{"compound": "indium monoantimonide", "space_group": "No. 216", "system": "in shear on (111) along [-1-12], other stresses relaxed", "method": "DFT (r2SCAN)", "remark": "not checked against measurements", "engineering shear strain at the peak stress [%]": 28}
{"compound": "Rh2Si", "space_group": "Pnma", "system": "Co2Si-type structure, axes b < a < c, in shear on (010) along [100], other stresses relaxed", "method": "DFT (PBEsol)", "remark": "not checked against measurements", "engineering shear strain at the peak stress [%]": 13.4}
{"compound": "tungsten monocarbide", "space_group": "No. 187", "system": "WC-type structure, in shear on (11-22) along [-1-123], other stresses relaxed", "method": "DFT (r2SCAN)", "remark": "not checked against measurements", "engineering shear strain at the peak stress [%]": 28}